PBEsol run on InGaAl2O6 (R3) finished: energy relative to the composition-weighted average of GaAlO3 and InAlO3 in their R3c forms = 15.96 meV/atom